{"compound": "Al1 Cu2 In1 O4", "space_group": "P-3m1, No. 164", "method": "SevenNet-l3i5 (machine-learned potential)", "elastic stiffness coefficient c44 [GPa]": 27.78, "ν_VRH": 0.354, "longitudinal wave velocity of the polycrystalline aggregate [km/s]": 6.096, "vt (polycrystal) [km/s]": 2.900, "elastic-constant Debye temperature TD [K]": 422.5}
{"compound": "Al2 Ir1 Nb1", "space_group": "I-4m2, No. 119", "method": "MACE-MPA-0 (machine-learned potential)", "elastic stiffness coefficient c44 [GPa]": 55.36, "ν_VRH": 0.363, "longitudinal wave velocity of the polycrystalline aggregate [km/s]": 5.280, "vt (polycrystal) [km/s]": 2.445, "elastic-constant Debye temperature TD [K]": 329.1}